SevenNet-l3i5+D3(BJ) (machine-learned potential) predicts that a substitutional Hf impurity at the Sc site (HfSc) in monoclinic YScIn$_2$N$_4$ in #12 (substituted fraction x = 1/4) has a substitution energy E$_{sub}$ of -0.06 eV. r²SCAN+rVV10 gives neutral antisite vanadium on the Mn sublattice (next to 6 Mn and 8 V) in tetragonal TaV$_2$Mn$_3$ in #123 (24-atom host supercell) an electronic DOS in a window of about ±0.4 eV centered on the Fermi energy of 0.496 states/eV per atom. evGW0@r²SCAN gives a substitutional Sb impurity at the Al site (SbAl) in chalcopyrite CuAlSe$_2$ in #122 (substituted fraction x = 1/8) a calculated maximum gap around the Fermi energy of 1.421 eV and a calculated highest occupied to lowest unoccupied eigenvalue gap of 1.421 eV. When undoped CuAlSe2 (I-42d) is measured, the band gap is 2.6 eV. DFT-r2SCAN predicts that triclinic Y$_2$Sc$_4$As$_3$Te$_3$ in #2 has a V/N of 24.3 Å³ per atom. DFT (LDA) predicts that the rhombohedral Cu$_3$Al$_4$(11$\bar{2}$0) surface in #160 (thickness t = 5.5 Å) has a calculated electronic band gap of 0.00 eV. DFT-PBEsol gives the cubic FeRhCoGa(110) surface in #216 (thickness t = 8.2 Å) a γ$_{surf}$ of 2.12 J/m^2. DFT-PBEsol predicts that a neutral Te-site vacancy (VTe) (site 1 of 5) in trigonal Cd$_4$Hg$_2$SeTe$_5$ in #156 (36-atom supercell, referenced to the pure elements) has an E$_{form}$ of 1.42 eV. DFT-HSE06 gives a substitutional B impurity at the Sn site (BSn) in kesterite-type Cu$_2$ZnSnSe$_4$ (substituted fraction x = 1/4) (remark: doubtful: it includes the strain energy of another functional's geometry) a substitution energy E$_{sub}$ of 1.91 eV. PET-MAD-S 1.6 (machine-learned potential) gives cubic Ta$_3$MoC$_4$ in #221 a compression modulus of 272 GPa. DFT-HSE06 predicts that a neutral Mn interstitial in MgMnTeO6 in P312 (27-atom cell) (remark: not the ground state) has a calculated maximum gap around the Fermi energy of 1.620 eV, a calculated highest occupied to lowest unoccupied eigenvalue gap of 0.000 eV, a M$_{tot}$ per cell of 10 μ_B and a maximum atom-resolved spin moment of 2.982 μ_B. r²SCAN+rVV10 predicts that Ta2WSe4Te2 in P3m1 (remark: doubtful: the cell's symmetry or starting geometry may have kept it from a lower structure) has an electronic DOS in a window of about ±0.4 eV centered on the Fermi energy of 0.542 states/eV per atom. DFT (LDA) predicts that a neutral As-site vacancy (VAs) (site 2 of 5) in monoclinic Ga$_8$P$_3$As$_5$ in #8 (32-atom supercell, referenced to the pure elements) (remark: doubtful: it includes the strain energy of another functional's geometry) has an E$_{form}$ of 3.10 eV. EV93 gives the tetragonal LaYAgZn(110) surface in #99 (thickness t = 7.7 Å) (remark: doubtful) an electronic DOS in a window of about ±0.2 eV centered on the Fermi energy of 1.035 states/eV per atom. r²SCAN+SOC gives the (101) surface of Ba5Mg4In4 in C2/m (4.7 Å film) a vacuum work function of 2.20 eV. HISS gives the monoclinic Ca$_2$ZnGa$_6$(110) surface in #12 (thickness t = 20.1 Å) (remark: doubtful: it includes the strain energy of another functional's geometry) a γ$_{surf}$ of 0.81 J/m^2. r²SCAN+D3(BJ) gives Sb substituting for Si in Hf3SiO8 in P-43m (1 in 4) a M$_{tot}$ per cell of 1 μ_B and a maximum atom-resolved spin moment of 0.204 μ_B. r²SCAN+SOC predicts that a neutral La-site vacancy (VLa) (site 3 of 4) in tetragonal La$_{10}$Sn$_4$O$_3$ in #139 (34-atom supercell, referenced to the pure elements) (remark: doubtful: it includes the strain energy of another functional's geometry) has an E$_{form}$ of 2.50 eV. MS2 gives the (001) surface of Te in Pm-3m (9.5 Å film) a vacuum work function of 4.50 eV. Experiment gives Te (P3121) a work function of 4.73 eV (approximate, photoelectric threshold). DFT-HSE06 gives the orthorhombic LiSrBi(100) surface in #62 (thickness t = 8.1 Å) a mean NN distance of 2.948 angstrom, a film thickness t from the outermost nuclear positions of 9.915 angstrom and a shortest nearest-neighbor distance of 2.733 angstrom. r²SCAN+rVV10 predicts that cubic V$_6$FeIr in #200 has a V/N of 12.8 Å³ per atom. r²SCAN+SOC predicts that Hf6PtSn in Pm-3 has an electronic DOS in a window of about ±0.4 eV centered on the Fermi energy of 0.886 states/eV per atom. HISS gives the (110) surface of Ga2SiSe in I-42d (8.0 Å film) an ionisation energy of 5.62 eV. PET-MAD-S 1.6 (machine-learned potential) predicts that a neutral Ir-site vacancy (VIr) in rhombohedral IrRh in #166 (32-atom host supercell, Rh-rich regime) has an E$_{form}$ of 1.92 eV. DFT-HSE06 gives a (11$\bar{2}$0) surface slab of K$_2$CuCoH$_6$ (thickness: approx. 11 Å, indexing: ordered cell, substitution: Br for outermost H) an ionisation energy of 6.46 eV.